DFT results

Q: What does optB88-vdW//rev-vdW-DF2 give for the splitting of adsorbed PO into oxygen and phosphorus adatoms on the aluminum-terminated (110) face of gamma-phase TiAl (remark: the same calculation in rev-vdW-DF2 missed its lab check)?
A: The activation barrier from the adsorbed reactant is 0.02 eV.

Q: What does r2SCAN+rVV10 give for a free-standing (110) film of 8 cation layers cut from polar orthorhombic (Pca21) Hf0.5Zr0.5O2 (polar axis c, Hf and Zr in alternate planes, 1×2 cell, bare) (remark: not checked against measurements)?
A: The mean cation Bader charge in cation layer 1 (counted from the surface, mean of both faces) is 2.59 e, the mean cation Bader charge in cation layer 2 (counted from the surface, mean of both faces) is 2.66 e, the mean cation Bader charge in cation layer 3 (counted from the surface, mean of both faces) is 2.67 e and the mean cation Bader charge in cation layer 4 (counted from the surface, mean of both faces) is 2.67 e.

Task: estimate the r2SCAN+rVV10//rev-vdW-DF2 result for dissociation of adsorbed SiHBr₃ into SiBr₃* and H* on Si-terminated t-MoSi₂(112) (tetragonal) (remark: not checked against measurements).
Answer: reaction energy (each species adsorbed separately) -1.43 eV

Task: estimate the LAK on r2SCAN geometries result for a Zn atom (neighbours O at 1.91, 1.93 and 1.95 Å; nearest metal In at 2.92 Å; 2.03 Å from the defect) at an O vacancy (charge +1; the missing O was bonded to 1 In and 3 Zn; nearest metals Zn at 2.0 Å, In at 2.1 Å, Zn at 2.2 Å, Zn at 2.5 Å and Zn at 3.4 Å) in amorphous InGaZnO4 (remark: a learned potential made the glass; it may ionize in a larger cell; this form is never the stable one in HSE06).
Answer: net s spin on the atom (in its PAW sphere) 0.009 electrons, net p spin on the atom (in its PAW sphere) 0.009 electrons and net d spin on the atom (in its PAW sphere) 0.007 electrons

Task: estimate the HSE06 on r2SCAN geometries result for an O atom (bonded to 4 In; 3.51 Å from the defect) at an O vacancy (charge +2; the missing O was bonded to 4 In; nearest metals In at 2.1 Å, In at 2.2 Å, In at 2.4 Å, In at 2.8 Å and In at 3.6 Å) in amorphous In-Zn-O with In:Zn = 5:1 (remark: such values missed their lab check; a learned potential made the glass).
Answer: quadrupole coupling C_Q of ¹⁷O 2.57 MHz

Task: estimate the DFT-r2SCAN result for the Cl impurity in a Σ3 [11̄0](112) symmetric tilt boundary of FCC Ir (sitting substitutionally on Ir positions, solute excess counted as 1.38 solute atoms per nm²).
Answer: shortest Cl-Ir distance 2.32 Å, Bader charge of the Cl solute -0.31 e and expansion normal to the boundary, relative to the clean one 0.03 Å

Task: estimate the r2SCAN+rVV10 result for the etch step (*O)3SiF + CF4(g) → (*O)2SiF2 + *OCF3 (CF4 breaking the Si-O back bond) on α-cristobalite SiO₂(101) surface with a coverage of 4.9 F/nm² (lateral cell size: 1.63 nm²).
Answer: zero-point correction to the activation barrier (from the adsorbed state) -0.03 eV, zero-point correction to the transition-state energy (relative to the separated reactants) -0.02 eV, zero-point correction to the adsorption energy before reaction 0.01 eV and zero-point correction to the reaction energy (from the separated reactants to the product) 0.03 eV

Task: estimate the r2SCAN+rVV10 result for polar orthorhombic (Pca21) Hf0.5Zr0.5O2 ((111) film at +3% biaxial strain, one quasi-random Hf16Zr16O64 cell, uniform polarization reversal through the tetragonal structure) (remark: not checked against measurements; the tetragonal structure is no minimum here, so the path may pass by others).
Answer: switching barrier 30.9 meV per formula unit, spontaneous polarization (half the charge switched along c) 43.5 μC/cm² and spontaneous polarization (normal to the film) 24.5 μC/cm²

Q: What does RPBE//r2SCAN+rVV10 give for the etch step (*Si)SiH2(OH) + HF(g) → *SiH + SiH2F(OH)(g) (HF breaking the last Si-Si back bond) on Si(111) capped by a monolayer of H, one on each topmost Si (in-plane supercell area: 1.15 nm2) (remark: r2SCAN+rVV10 missed its lab check on barriers)?
A: The activation barrier (from the adsorbed state) is 1.62 eV, the transition-state energy (relative to the separated reactants) is 1.42 eV and the reverse barrier (from the adsorbed products) is 2.70 eV.

Q: What does DFT-r2SCAN give for wurtzite GaN with Mg on 8.33% of the cation sites and Si on 8.33% of the cation sites ((0001) film at 0% biaxial strain, one quasi-random Ga40Mg4Si4N48 cell, single domain) (remark: not checked against measurements)?
A: The piezoelectric constant e33 is 0.74 C/m², the piezoelectric constant e31 is -0.41 C/m², the piezoelectric constant e15 is -0.28 C/m² and the piezoelectric constant e31,f of a clamped film is -0.60 C/m².

Task: estimate the DFT-r2SCAN result for RuAl (CsCl prototype), Σ5 (310)[001] symmetric tilt GB, Zn on Ru site (one solute per 0.84 nm² of GB, occupying the Ru site that is most compressed) (remark: not checked against measurements).
Answer: segregation energy from a substitutional site in bulk RuAl (negative if bound) 0.89 eV

Task: estimate the detailed balance with unit sticking on r2SCAN+rVV10//rev-vdW-DF2 result for the adsorbed C₂H₄ species on the N-terminated (101̄1) facet of ε-phase TaN (remark: the same calculation in rev-vdW-DF2 missed its lab check on binding energies).
Answer: log10 of the desorption rate constant in s⁻¹ (200 °C) -8.1, log10 of the desorption rate constant in s⁻¹ (300 °C) -3.8 and log10 of the desorption rate constant in s⁻¹ (400 °C) -0.8

Q: What does RPBE//rev-vdW-DF2 give for the conversion of MoO(NH)Cl₂* and H* to MoO(NH)Cl* and HCl* on the mixed Mo–N termination of β-Mo₂N(001) (remark: the program warned about an electronic state; only an estimate, as no saddle converged)?
A: The activation barrier from the separately adsorbed reactants is 2.20 eV.

Q: What does DD-r2SCAN give for the F–C complex (Fᵢ–C_{Ge}) in diamond-cubic germanium (minimum-energy configuration at every charge state)?
A: The transition level above valence band (+1/-1) is 0.16 eV, the pressure coefficient of the transition level's height above the valence band (+1/-1) is -31 meV/GPa and the pressure coefficient of the transition level's depth below the conduction band (+1/-1) is 79 meV/GPa.

Task: estimate the ωB97M-V/SMD//B3LYP-D4 with no outer waters result for [SeO(OH)₂] in water (TPY-3 geometry, singlet spin state).
Answer: intrinsic atomic orbital charge on Se 1.79 e, intrinsic atomic orbital charge on the oxo ligand -1.00 e, mean intrinsic atomic orbital charge per hydroxide ligand -0.40 e and intrinsic atomic orbital charge on the most positive H 0.423 e

Q: What does DFT-HSE06 give for H on S's site in free-standing monolayer 1T-SnS2 (remark: such sites, shapes and spins missed their lab check)?
A: The net spin moment (charge +1) is 0.0 μB, the distance from the H atom to its nearest neighbour, Sn (charge +1) is 1.77 Å, the Bader charge of the H atom (charge +1) is -0.39 e, the net spin moment (charge 0) is 1 μB, the distance from the H atom to its nearest neighbour, Sn (charge 0) is 1.79 Å and the Bader charge of the H atom (charge 0) is -0.39 e.

Q: What does RPBE ΔSCF on r2SCAN+rVV10 geometries give for an F atom (bonded to 3 Mo of the surface; one of 3 alike) of reacted NF3 (split into N (on Mo) and 3 × F (on Mo)) on pristine molybdenum (110) substrate (θ = 0.89 nm⁻²) (remark: not checked against measurements; other products may be lower)?
A: The core-level F 1s binding-energy shift (relative to F bonded to N in gaseous NF3, after adding the adsorbate-free surface's work function) is -5.47 eV.

Task: estimate the HSE06 (relaxed in HSE06) result for the V_O-2H complex in a-InGaZnO with In:Ga:Zn = 3:1:2 (remark: a learned potential made the glass; not checked against measurements).
Answer: standard deviation over sites of the reaction energy per H of filling the vacancy from H2 gas (charge 0 when empty and 0 when filled, Fermi level at the conduction band minimum) 0.25 eV and standard deviation over sites of the reaction energy per H of filling the vacancy from H2 gas (charge +2 when empty and 0 when filled, Fermi level at the conduction band minimum) 0.23 eV

Task: estimate the HSE06 on r2SCAN geometries result for an O atom (neighbours Ga at 1.83 Å (which has 3 O), In at 2.11 Å (6 O), In at 2.14 Å (4 O); 2.7 Å from the defect) at an O vacancy holding one H (charge 0; as H on metal; the missing O was bonded to 1 In, 1 Ga and 2 Zn; nearest metals In at 1.7 Å, In at 2.2 Å, In at 2.3 Å, Zn at 2.9 Å and Ga at 3.4 Å) in non-crystalline In–Ga–Zn oxide with [In]:[Ga]:[Zn] = 4:2:3 (remark: a learned potential made the glass; this form is never the stable one in HSE06).
Answer: net s spin on the atom (in its PAW sphere) 0.004 electrons and net p spin on the atom (in its PAW sphere) 0.036 electrons

Task: estimate the PBE0-D3(BJ)//ωB97X-D3(BJ) result for gaseous SiCl2(NH2)2 (name: diaminodichlorosilane) (remark: not checked against measurements; the ion is at best metastable).
Answer: adiabatic electron affinity -0.06 eV and anion vertical detachment energy 2.15 eV

Q: What does detailed balance with unit sticking on optB88-vdW//rev-vdW-DF2 give for adsorbed RuO₄ on the Ru/Si-terminated (110) surface of CsCl-type RuSi (remark: the same calculation in rev-vdW-DF2 missed its lab check on binding energies)?
A: The log10 of the desorption rate constant in s⁻¹ (200 °C) is -37.9, the log10 of the desorption rate constant in s⁻¹ (300 °C) is -28.3 and the log10 of the desorption rate constant in s⁻¹ (400 °C) is -21.6.

Task: estimate the scalar-relativistic PBE0 result for a free pair of neutral potassium and rubidium atoms (lowest-energy state found, with respect to the isolated atoms) (remark: not checked against measurements).
Answer: interaction energy (3.25 Å apart) -0.158 eV and interaction energy (3.5 Å apart) -0.331 eV

Task: estimate the DFT-HSE06 result for threefold-coordinated Ge atom bonded to two Ge and one O, close to the GeO₂/Ge(001) interface (Ge side of interface 1, d = 0.8 Å) (remark: one site in one model; one charge is only metastable; this method failed its lab check on Si and SiC).
Answer: transition level above valence band of Ge (+1/0) -0.04 eV

Q: What does DFT-r2SCAN give for a Zn atom (bonded to 4 O; 2.61 Å from the defect) at an O vacancy holding one H (charge +1; as H on metal; the missing O was bonded to 1 In and 4 Zn; nearest metals Zn at 1.8 Å, Zn at 2.2 Å, In at 2.2 Å, Zn at 2.6 Å and Zn at 2.7 Å) in amorphous In-Zn-O with In:Zn = 1:5 (remark: such values missed their lab check; a learned potential made the glass)?
A: The quadrupole coupling C_Q of ⁶⁷Zn is 31.0 MHz and the field-gradient asymmetry η is 0.66.

Q: What does ωB97X-D3(BJ) give for gaseous PCl2(NCO)⁺ (doublet, cation of: dichloro(isocyanato)phosphine)?
A: The zero-point energy is 0.499 eV and the highest harmonic wavenumber is 2416 cm-1.

Task: estimate the DFT-HSE06 result for Zn at the Si position (ZnSi) in zinc-blende SiGe (atomically ordered alloy, global-minimum geometry for each charge state q) (remark: not checked against measurements).
Answer: transition level above valence band (0/-1) 0.14 eV, pressure coefficient of the transition level's height above the valence band (0/-1) -3 meV/GPa and pressure coefficient of the transition level's depth below the conduction band (0/-1) -15 meV/GPa

Task: estimate the transition-state theory on rev-vdW-DF2//r2SCAN+rVV10 result for the reaction Mo(cht)(CO)3 → Mo(cht)(CO)2* + CO (Mo(cht)(CO)3 = tricarbonyl(cycloheptatriene)molybdenum) on Mo native oxide, modeled as a-MoO₃ with 4.1 OH/nm² (1.46 nm² supercell, gas pressure 10 Pa) (remark: this method missed its lab check on sticking probabilities; an electron probably moves on adsorption; an upper limit; from a constrained structure, not a true saddle; one patch of a glass that a learned potential made; with estimated vibrations).
Answer: Arrhenius activation energy of the reaction from the adsorbed state (250 °C) 0.46 eV and log10 of the rate constant of the reaction from the adsorbed state in s⁻¹ (250 °C) 7.6

Q: What does DFT-r2SCAN give for interstitial H in wurtzite BeO (P63mc) (in the lowest form on its migration path) (remark: a rival form or path lies close; not checked against measurements)?
A: The lowest principal value of the elastic dipole (positive if it expands the crystal) (charge +1, Fermi level at the valence band top) is 3.3 eV, the middle principal value of the elastic dipole (positive if it expands the crystal) (charge +1, Fermi level at the valence band top) is 3.3 eV and the highest principal value of the elastic dipole (positive if it expands the crystal) (charge +1, Fermi level at the valence band top) is 13.0 eV.

Task: estimate the PBEsol ΔSCF on r2SCAN+rVV10 geometries result for an S atom (bonded to O and 2 Cl, and to Si of the surface) of intact adsorbed SOCl2 on bare NiSi (010) substrate (Pnma axes, b < a, c) (θ = 0.89 nm⁻²) (remark: not checked against measurements; the thin slab distorts; the surface is metastable, as it has a lower form; at best metastable, as a reacted form is lower).
Answer: core-level S 2p3/2 binding-energy shift (relative to S bonded to O and 2 Cl in gaseous SOCl2, after adding the adsorbate-free surface's work function) -5.38 eV

Q: What does DFT-r2SCAN give for the Σ3 (445̄)/(2̄2̄7)[11̄0] asymmetric tilt grain boundary in fcc Cu (remark: this method missed its lab check)?
A: The grain boundary energy is 0.683 J/m² and the excess volume per area is 0.22 Å.

Q: What does HSE06 ΔSCF on r2SCAN+rVV10 geometries give for a surface O atom (bonded to 2 Hf, and to Si of the adsorbate; level with the adsorbate-free surface's top heavy atom) beside reacted SiMe3Cl (split into C3H9Si (on O) and Cl (on Hf)) on F-terminated monoclinic HfO₂(001) (7.6 bridging F/nm²) (θ = 0.95 nm⁻²) (remark: its lab check passed, but had no case like this; one of several forms of this termination; the surface is metastable, as it has a lower form; other products may be lower)?
A: The core-level O 1s binding energy (from the vacuum level of the adsorbate-free surface, calibrated to one measured line) is 537.07 eV and the core-level O 1s binding-energy shift (relative to the substrate's own line) is 0.59 eV.

Q: What does r2SCAN+rVV10 give for the reaction Si-N + H2 → Si-H + H-N of one molecule with one Si-N bond in Si₃N₄ (amorphous) (at one 1.66 Å bond picked for a low transition state and for a low product, with the attacked Si bonded to 4 N, and the leaving N to 2 Si at an angle of 113° to the bond, in the product) (remark: a learned potential made the glass; the attacked bond doesn't fully break)?
A: The Bader charge of the attacked Si is 3.02 e, the Bader charge of the leaving N is -1.94 e, the Bader charge of the molecule's attacking H is -0.68 e and the Bader charge of the transferred H is 0.43 e.